crystal; symmetry; case; theory; remark; result
vacancy-compensated Ga-doped zinc-blende ZnO (Ga on 8.33% and vacancies on 4.17% of cation sites); -; stress-free, one quasi-random Zn42Ga4O48 cell; r2SCAN+rVV10; not checked against measurements; energy relative to the wurtzite phase 21.8 meV per formula unit
fourth transition state in the aqueous cleavage of the Si-O bond of SiF3-OH by water (helped by H3PO4); -; "3 further explicit waters, etchant at 1 mol/L, associative path; at this point: Si-O breaks"; ωB97M-V/SMD//B3LYP-D4; -; "Wiberg bond index of the Si–O bond to the leaving group 0.25; q_IAO(central Si) 2.06 e; IAO-derived partial atomic charge on the O being displaced -0.69 e"
a-Ga-Zn-O (cation ratio Ga:Zn = 1:5); -; 12 Ga atoms, defect-free, quenched sample 7; r2SCAN meta-GGA; "not checked against measurements; a learned potential made the glass"; "site-to-site standard deviation of the initial-state gallium 1s core-level shift 0.21 eV; lowest Ga 1s binding energy relative to the mean over Ga atoms (initial state) -0.29 eV; largest positive deviation of the initial-state Ga 1s core-electron binding energy (CEBE) from its mean over the atoms 0.30 eV"
α-cristobalite SiO2(101) with 4.9 single silanols per nm²; -; "band of the bend of OH bonded to two Hf (the higher in wavenumber of 2 such; one mode per cell) at the reacting site after the step Hf-O-H* + HfCl4 → Hf-O-HfCl3* + HCl (earlier: HfCl4 binds at O-H and loses Cl as HCl, then H2O replaces the grafted group's Cl with OH, releasing HCl (three times)), 1.6 nm² cell"; r2SCAN+rVV10; "not checked against measurements; the product may have lower forms"; infrared band strength per cell for out-of-plane polarisation 34 km/mol
bare m-HfO2(-111) surface; -; one impact of a neutral 25 eV O atom, incident along the normal, on a line that passes 0.80 Å from O 1.2 Å below the top and 1.59 Å from Hf 1.2 Å below the top, slab at 0 K, depths below the host's highest atom, negative above it; r2SCAN molecular dynamics; one trajectory, not a mean; "increase in potential energy at t = 0.5 fs -0.08 eV; increase in potential energy at t = 4.1 fs -0.21 eV; increase in potential energy at t = 7.7 fs -0.42 eV; increase in potential energy at t = 11.3 fs -0.49 eV; increase in potential energy at t = 15 fs -0.25 eV; increase in potential energy at t = 18.7 fs 6.57 eV"
a-Ga-Zn-O (cation ratio Ga:Zn = 1:2); -; "O atom (bonded to 1 Ga and 3 Zn; 3.34 Å from the defect) at interstitial H (charge -1; as a hydroxyl; nearest metals Zn at 2.2 Å, Zn at 2.4 Å, Zn at 2.4 Å, Zn at 2.5 Å and Zn at 2.6 Å)"; HSE06 on r2SCAN geometries; "such values missed their lab check; a learned potential made the glass; metals trap two of the electrons, and in HSE06 such forms are almost never as stable as charge +1; includes a lasting rearrangement of the glass"; oxygen-17 quadrupolar coupling C_Q -2.64 MHz
3C-SiC; F-43m; Cl on C's site, charge +2, 1 unpaired electron; HSE06 hybrid DFT; from a small supercell, whose images affect the defect strongly; Cl self-force constant (same in all directions) 10.4 eV/Å²
amorphous In-Ga-Zn oxide (In:Ga:Zn = 4:1:1); -; "In atom (with a share of the trapped electrons; neighbours O at 2.06, 2.20, 2.25 and 2.38 Å; nearest metal In at 2.92 Å; 1.62 Å from the defect) at an O vacancy with one H 4.1 Å away (charge -1; as H on metal; the missing O was bonded to 3 In and 1 Ga; the metals nearest to the vacant site are In at 1.6 Å, In at 1.7 Å, In at 2.5 Å, In at 3.3 Å and In at 3.4 Å)"; LAK on r2SCAN geometries; "such values missed their lab check, which had only other elements; a learned potential made the glass; it may ionize in a larger cell; metals trap two of the electrons, and in HSE06 such forms are almost never as stable as charge +1"; "quadrupole coupling constant C_Q of ¹¹⁵In -279 MHz; electric-field-gradient (EFG) asymmetry η 0.34"
sphalerite (ZnS); -; Ge_Zn, net spin 1 μB at charge +1 and 0 μB at charge 0; DD-r2SCAN; "from an extrapolated curve; such barriers missed their lab check, and real ones can be far lower"; classical barrier for electron capture at charge state +1 (configuration-coordinate diagram) 0.62 eV
amorphous multicomponent oxide with In, Ga and Zn cations in a mole ratio of 2:1:3; -; "O atom (neighbours Ga at 1.89 Å (which has 5 O), Zn at 2.01 Å (4 O), In at 2.20 Å (5 O), In at 2.21 Å (5 O); 2.87 Å from the defect) at an O vacancy with one H 2.9 Å away (charge 0; as H on metal; the missing O was bonded to 3 In; the metals nearest to the vacant site are In at 2.1 Å, In at 2.5 Å, In at 2.6 Å, Ga at 2.7 Å and Ga at 3.1 Å)"; HSE06 on r2SCAN geometries; "a learned potential made the glass; the structure isn't a minimum in HSE06; it may ionize in a larger cell; this form is never the stable one in HSE06"; "Ns↑ − Ns↓ in the atom's PAW sphere 0.008 electrons; α minus β p-electron population in the atom's PAW sphere 0.054 electrons"
cubic BN; F-43m; S_N–Si_B complex, in its lowest form at each charge; r2SCAN meta-GGA; "the pair may not be bound; not checked against measurements"; "V_rel (q = +2, EF = VBM) 17.1 Å^3; relaxation volume for q = +2, EF at the CBM 18.1 Å^3; sensitivity of the defect formation energy to biaxial tensile strain in the (001) plane, charge state +2, electron chemical potential at the VBM -656 meV/%; strain sensitivity of the defect formation energy under [110] uniaxial tensile stress, signed minimum over orientations (q = +2, Fermi level at VBM) -344 meV/%; maximum strain derivative of the defect formation energy over orientations, uniaxial tension along [110], charge state +2, Fermi level at the VBM -315 meV/%"
wurtzite-phase AlN (0001) layer between two grounded Ru (0001) contacts; -; 8 cation planes thick, hcp Ru strained to fit the film, abrupt single-domain model, with 1/3 N removed for each outermost cation at its top interface; LDA on r2SCAN+rVV10 geometries; "not checked against measurements; a band edge may be pinned at the Fermi level"; interface-averaged electron Schottky barrier in the up-polarized state minus that in the down-polarized state -1.01 eV
CHCHNH2 adsorbed on Al-terminated Ni2Al3(10-11); -; -; rev-vdW-DF2; -; "minimum bond length from adsorbed-species carbon to surface aluminum 1.97 angstrom; minimum bond length from adsorbed-species nitrogen to surface aluminum 1.99 angstrom; d_max(C-H) within the adsorbate 1.11 angstrom; C–C bond length in the adsorbate 1.51 angstrom; C-N bond length of the adsorbed species 1.53 angstrom; N-H bond length of the adsorbed species 1.03 angstrom"
aqueous [Ti(C6H4O2)2(OH)2]²⁻; -; "distorted octahedral, singlet, ligand bound by 4 phenolic O; ligand, in any protonation state: catecholate"; ωB97M-V/SMD//B3LYP-D4 with no outer waters; -; "orbital energy of the HOMO -7.264 eV; LUMO eigenvalue (state may have diffuse character) 0.855 eV; implicit solvation energy -736.8 kJ/mol; dipole moment about the center of mass 6.53 D"
a-In-Zn-O (cation ratio In:Zn = 1:1); -; Zn atom (bonded to 4 O at 1.94 to 2.00 Å), defect-free, quenched sample 6; r2SCAN meta-GGA; "such values missed their lab check; a learned potential made the glass"; "⁶⁷Zn NQCC (C_Q) 29.5 MHz; electric-field-gradient (EFG) asymmetry η 0.22"
adsorbate-free monoclinic ZrO2(001) surface after reconstruction; -; recoil ejection of O from the surface, kick along the outward normal to the O atom, which has 3 O-Zr bonds to the surface and lies 1.62 Å below the highest atom, 1.07 nm² cell at 0 K, one trajectory after a recoil of 12.44 eV; r2SCAN molecular dynamics; -; "displacement of O along the outward surface normal after 40.57 fs 3.53 angstrom; displacement of O along the outward surface normal after 50.78 fs 4.03 angstrom; displacement of O along the outward surface normal after 62.64 fs 4.51 angstrom; displacement of O along the outward surface normal after 78.47 fs 5.04 angstrom; displacement of O along the outward surface normal after 96.2 fs 5.53 angstrom"